DFT results

formula  space group  theory  result
Ga2PtZr2  P4/mbm  r2SCAN meta-GGA  bare conduction-electron plasma energy Ep 2.33 eV; smallest principal value of unscreened ħω_p 2.03 eV; lowest bulk plasmon energy 15.06 eV; opaque-surface solar absorptance α_sol 49 %; visible light transmittance of a 10 nm film 20 %; bandwidth of hyperbolic dispersion 0.00 eV
ZnIrCoFe  F-43m  r2SCAN meta-GGA  bare conduction-electron plasma energy Ep 5.13 eV; lowest bulk plasmon energy 15.42 eV; opaque-surface solar absorptance α_sol 41 %; visible light transmittance of a 10 nm film 12 %; mean interband ε″ (800–2500 nm) 17
In2Ca6ON  Fm-3m  r2SCAN meta-GGA  bare conduction-electron plasma energy Ep 3.97 eV; lowest bulk plasmon energy 8.20 eV; opaque-surface solar absorptance α_sol 60 %; visible light transmittance of a 10 nm film 63 %; mean interband ε″ (800–2500 nm) 1.9
FeZn2Al  I4/mmm  r2SCAN meta-GGA  bare conduction-electron plasma energy Ep 3.28 eV; smallest principal value of unscreened ħω_p 3.11 eV; lowest bulk plasmon energy 15.55 eV; opaque-surface solar absorptance α_sol 44 %; visible light transmittance of a 10 nm film 14 %; bandwidth of hyperbolic dispersion 0.00 eV
SrCu2BS4  I-42m  r2SCAN meta-GGA  bare conduction-electron plasma energy Ep 2.16 eV; smallest principal value of unscreened ħω_p 2.08 eV; lowest bulk plasmon energy 17.91 eV; opaque-surface solar absorptance α_sol 76 %; visible light transmittance of a 10 nm film 87 %; bandwidth of hyperbolic dispersion 0.00 eV
hexagonal pentaniobium trisilicide  -  r2SCAN meta-GGA  bare conduction-electron plasma energy Ep 2.38 eV; smallest principal value of unscreened ħω_p 2.08 eV; lowest bulk plasmon energy 20.37 eV; opaque-surface solar absorptance α_sol 42 %; visible light transmittance of a 10 nm film 19 %; bandwidth of hyperbolic dispersion 0.00 eV
Ta6Si5  Ibam  r2SCAN meta-GGA  bare conduction-electron plasma energy Ep 2.71 eV; smallest principal value of unscreened ħω_p 2.15 eV; lowest bulk plasmon energy 21.14 eV; opaque-surface solar absorptance α_sol 44 %; visible light transmittance of a 10 nm film 25 %; bandwidth of hyperbolic dispersion 0.00 eV
PtScB4  Pbam  r2SCAN meta-GGA  bare conduction-electron plasma energy Ep 2.95 eV; lowest bulk plasmon energy 21.08 eV; opaque-surface solar absorptance α_sol 51 %; visible light transmittance of a 10 nm film 36 %; bandwidth of hyperbolic dispersion 0.00 eV; mean interband ε″ (800–2500 nm) 30